With DFT (r2SCAN), we obtain for W$_{2}$RuPt (I4/mmm, #139) a bulk resistivity × MFP, basal plane of 8.602 10⁻¹⁶ Ω m² and a c-axis resistivity–mean free path product of 11.51 10⁻¹⁶ Ω m².

With DFT (r2SCAN), we obtain for RuPd (P-3m1) a bulk resistivity × MFP, basal plane of 5.373 10⁻¹⁶ Ω m² and a c-axis resistivity–mean free path product of 8.876 10⁻¹⁶ Ω m².

With r2SCAN+rVV10, we obtain for AlHfZn (I4mm, #107) (constrained to the MgHfZn lattice) a bulk resistivity × MFP, basal plane of 11.39 10⁻¹⁶ Ω m² and a c-axis resistivity–mean free path product of 14.27 10⁻¹⁶ Ω m².

With DFT (r2SCAN), we obtain for rock-salt TiN (Fm-3m) (+1.2% biaxial strain in the (111) plane) a bulk resistivity × MFP, basal plane of 6.191 10⁻¹⁶ Ω m², a c-axis resistivity–mean free path product of 5.957 10⁻¹⁶ Ω m², a total energy per atom referenced to zero strain of 4.951 meV/atom and a mean biaxial stress (tension positive) of 6.930 GPa.

With DFT (PBEsol), we obtain for TiCoAl (I4mm, #107) (-1.5% [001] uniaxial strain) a bulk resistivity × MFP, basal plane of 11.42 10⁻¹⁶ Ω m², a c-axis resistivity–mean free path product of 13.13 10⁻¹⁶ Ω m², a total energy per atom referenced to zero strain of 1.149 meV/atom and a uniaxial normal stress (compression negative) of -1.520 GPa.

Calculations on LaMoN2 (P4/mmm) with DFT (r2SCAN) yield a bulk resistivity × MFP, basal plane of 9.399 10⁻¹⁶ Ω m² and a c-axis resistivity–mean free path product of 28.24 10⁻¹⁶ Ω m².

With DFT (PBEsol), we obtain for NiZn$_{3}$ (I4/mmm, #139) a bulk resistivity × MFP, basal plane of 8.829 10⁻¹⁶ Ω m² and a c-axis resistivity–mean free path product of 15.54 10⁻¹⁶ Ω m².

Calculations on CuRh$_{2}$ (P-3m1, #164) with DFT (r2SCAN) yield a bulk resistivity × MFP, basal plane of 5.408 10⁻¹⁶ Ω m² and a c-axis resistivity–mean free path product of 6.678 10⁻¹⁶ Ω m².

Calculations on HfZrGa (P63/mmc) with DFT (PBEsol) yield a bulk resistivity × MFP, basal plane of 14.78 10⁻¹⁶ Ω m², a c-axis resistivity–mean free path product of 6.441 10⁻¹⁶ Ω m², a Poisson's ratio (Voigt–Reuss–Hill average) of 0.284, a polycrystalline longitudinal sound velocity of 4.530 km s⁻¹, a speed of sound (shear waves, polycrystal) of 2.488 km s⁻¹ and a Debye temperature (elastic) of 309.4 K.

Calculations on TiNbC$_{2}$ (P-6m2, #187) with DFT (r2SCAN) yield a bulk resistivity × MFP, basal plane of 22.97 10⁻¹⁶ Ω m² and a c-axis resistivity–mean free path product of 7.680 10⁻¹⁶ Ω m².

Calculations on Hf$_{2}$V$_{3}$Co (R-3m, #166) with DFT (PBEsol) yield a bulk resistivity × MFP, basal plane of 21.71 10⁻¹⁶ Ω m², a c-axis resistivity–mean free path product of 15.10 10⁻¹⁶ Ω m², a Poisson's ratio (Voigt–Reuss–Hill average) of 0.342, a polycrystalline longitudinal sound velocity of 5.003 km s⁻¹, a speed of sound (shear waves, polycrystal) of 2.453 km s⁻¹ and a Debye temperature (elastic) of 332.1 K.

With DFT (r2SCAN), we obtain for AuAg$_{2}$Sn (I-4m2, #119) a bulk resistivity × MFP, basal plane of 14.16 10⁻¹⁶ Ω m² and a c-axis resistivity–mean free path product of 17.63 10⁻¹⁶ Ω m².

With DFT (r2SCAN), we obtain for LaYAgZn (P4mm) a bulk resistivity × MFP, basal plane of 14.21 10⁻¹⁶ Ω m² and a c-axis resistivity–mean free path product of 20.51 10⁻¹⁶ Ω m².

With DFT (PBEsol), we obtain for IrB (P-6m2) a bulk resistivity × MFP, basal plane of 8.424 10⁻¹⁶ Ω m², a c-axis resistivity–mean free path product of 22.61 10⁻¹⁶ Ω m² and an energy difference ΔE with respect to the P4/nmm phase of -7.51 meV/atom.

Calculations on La3N2S (P-3m1) with DFT (PBEsol) yield a bulk resistivity × MFP, basal plane of 20.09 10⁻¹⁶ Ω m², a c-axis resistivity–mean free path product of 110.9 10⁻¹⁶ Ω m², a Poisson's ratio (Voigt–Reuss–Hill average) of 0.282, a polycrystalline longitudinal sound velocity of 5.399 km s⁻¹, a speed of sound (shear waves, polycrystal) of 2.973 km s⁻¹ and a Debye temperature (elastic) of 363.0 K.

Calculations on SrZnSn (P63/mmc) with DFT (PBEsol) yield a bulk resistivity × MFP, basal plane of 75.59 10⁻¹⁶ Ω m², a c-axis resistivity–mean free path product of 152.3 10⁻¹⁶ Ω m², a Poisson's ratio (Voigt–Reuss–Hill average) of 0.204, a polycrystalline longitudinal sound velocity of 3.897 km s⁻¹, a speed of sound (shear waves, polycrystal) of 2.376 km s⁻¹ and a Debye temperature (elastic) of 260.1 K.

Calculations on BaY3 (P4/mmm) with DFT (r2SCAN) yield a bulk resistivity × MFP, basal plane of 12.49 10⁻¹⁶ Ω m² and a c-axis resistivity–mean free path product of 28.93 10⁻¹⁶ Ω m².

With DFT (PBEsol), we obtain for Ti2RhN (R-3m) a bulk resistivity × MFP, basal plane of 6.754 10⁻¹⁶ Ω m² and a c-axis resistivity–mean free path product of 18.51 10⁻¹⁶ Ω m².

Calculations on Ru$_{3}$Ni (P-6m2, #187) with DFT (r2SCAN) yield a bulk resistivity × MFP, basal plane of 5.368 10⁻¹⁶ Ω m² and a c-axis resistivity–mean free path product of 8.082 10⁻¹⁶ Ω m².

Calculations on Ta$_{3}$W$_{2}$V (P4/mmm, #123) with DFT (PBEsol) yield a bulk resistivity × MFP, basal plane of 5.174 10⁻¹⁶ Ω m², a c-axis resistivity–mean free path product of 7.571 10⁻¹⁶ Ω m², a Poisson's ratio (Voigt–Reuss–Hill average) of 0.365, a polycrystalline longitudinal sound velocity of 4.490 km s⁻¹, a speed of sound (shear waves, polycrystal) of 2.071 km s⁻¹ and a Debye temperature (elastic) of 274.7 K.

Calculations on YZrC$_{2}$ (P4/mmm, #123) (constrained to the YZrN$_{2}$ lattice) with DFT (r2SCAN) yield a bulk resistivity × MFP, basal plane of 9.322 10⁻¹⁶ Ω m² and a c-axis resistivity–mean free path product of 9.398 10⁻¹⁶ Ω m².

With DFT (PBEsol), we obtain for CaPtAs (P-6m2, #187) (constrained to the LaPtAs lattice) a bulk resistivity × MFP, basal plane of 12.90 10⁻¹⁶ Ω m² and a c-axis resistivity–mean free path product of 18.86 10⁻¹⁶ Ω m².

Calculations on Ta$_{2}$W$_{3}$Ni (R-3m, #166) with DFT (PBEsol) yield a bulk resistivity × MFP, basal plane of 9.726 10⁻¹⁶ Ω m², a c-axis resistivity–mean free path product of 11.46 10⁻¹⁶ Ω m², a Poisson's ratio (Voigt–Reuss–Hill average) of 0.357, a polycrystalline longitudinal sound velocity of 4.691 km s⁻¹, a speed of sound (shear waves, polycrystal) of 2.210 km s⁻¹ and a Debye temperature (elastic) of 294.8 K.

With DFT (LDA), we obtain for fcc Ca (Fm-3m) (+3% uniaxial strain along [111]) a bulk resistivity × MFP, basal plane of 13.92 10⁻¹⁶ Ω m², a c-axis resistivity–mean free path product of 16.39 10⁻¹⁶ Ω m², a total energy per atom referenced to zero strain of 3.240 meV/atom and a uniaxial normal stress (compression negative) of 1.063 GPa.

Calculations on AgPt$_{2}$Zn (I-4m2, #119) (constrained to the RhPt$_{2}$Zn lattice) with DFT (r2SCAN) yield a bulk resistivity × MFP, basal plane of 12.55 10⁻¹⁶ Ω m² and a c-axis resistivity–mean free path product of 8.163 10⁻¹⁶ Ω m².

Calculations on NbHfC (P3m1) (on the lattice of NbWC) with DFT (PBEsol) yield a bulk resistivity × MFP, basal plane of 7.878 10⁻¹⁶ Ω m² and a c-axis resistivity–mean free path product of 10.89 10⁻¹⁶ Ω m².

With DFT (PBEsol), we obtain for La$_{3}$Zn$_{2}$ (I4/mmm, #139) a bulk resistivity × MFP, basal plane of 13.92 10⁻¹⁶ Ω m², a c-axis resistivity–mean free path product of 34.37 10⁻¹⁶ Ω m², a Poisson's ratio (Voigt–Reuss–Hill average) of 0.237, a polycrystalline longitudinal sound velocity of 3.155 km s⁻¹, a speed of sound (shear waves, polycrystal) of 1.853 km s⁻¹ and a Debye temperature (elastic) of 204.4 K.

Calculations on BaSbSi (P-6m2, #187) with DFT (PBEsol) yield a bulk resistivity × MFP, basal plane of 13.51 10⁻¹⁶ Ω m² and a c-axis resistivity–mean free path product of 21.65 10⁻¹⁶ Ω m².

Calculations on TiTaC (R3m) with DFT (r2SCAN) yield a bulk resistivity × MFP, basal plane of 11.77 10⁻¹⁶ Ω m² and a c-axis resistivity–mean free path product of 7.704 10⁻¹⁶ Ω m².

With DFT (r2SCAN), we obtain for AuAg$_{3}$ (P-6m2, #187) a bulk resistivity × MFP, basal plane of 8.078 10⁻¹⁶ Ω m² and a c-axis resistivity–mean free path product of 11.22 10⁻¹⁶ Ω m².

With DFT (r2SCAN), we obtain for AlPt$_{2}$Ga (I4/mmm, #139) a bulk resistivity × MFP, basal plane of 7.922 10⁻¹⁶ Ω m² and a c-axis resistivity–mean free path product of 7.930 10⁻¹⁶ Ω m².

With DFT (r2SCAN), we obtain for Sc$_{2}$HfPd (P4/mmm, #123) a bulk resistivity × MFP, basal plane of 7.617 10⁻¹⁶ Ω m² and a c-axis resistivity–mean free path product of 19.85 10⁻¹⁶ Ω m².